ScInTe₂ (space group R3̄m); r2SCAN+rVV10; E_f: -1.0 eV/atom
CsLa₈Zn₄Ge₃AsO₉ (space group P2₁/m); DFT (r2SCAN); E_f: -2.4 eV/atom
Li29Mg2O(CN2)15(NH2) (space group Cm); DFT (r2SCAN); E_f: -0.8 eV/atom
Ga3TeS2 (space group Cmcm); hybrid DFT (HSE06); E_f: -0.6 eV/atom
Ta₂Ga₂C (space group P6₃/mmc); DFT (r2SCAN); E_f: -0.5 eV/atom
B3AsP2 (space group Cc); DFT (r2SCAN); E_f: -0.4 eV/atom
Ta₈C₇ (space group Fm3̄m); DFT (r2SCAN); E_f: -0.7 eV/atom
Er₆PtI₁₀ (space group P1̄), non-spin-polarized; r2SCAN+rVV10; E_f: -1.4 eV/atom